Computed values

With rev-vdW-DF2, we obtain for a 2D sheet of Sc$_2$Se$_2$Te [R3m, rhombohedral] (N = 3 layers) (remark: doubtful) an electron affinity of 5.4 eV.
Calculations on AlNbAs$_2$Br$_2$ [Pm, monoclinic] with PBE+D3(BJ) (remark: without LO-TO splitting) yield a highest zone-center phonon frequency of 328 cm⁻¹.